formula & space group & system & method & electronic DOS in a window of about ±0.4 eV centered on the Fermi energy [states/eV per atom] \\
\hline
orthorhombic CoNi$_3$Si$_8$ & Pmmm & Sb dopant on a Si site (next to 1 Co and 3 Ni), substituted fraction x = 1/16 & optB88-vdW & 0.270 \\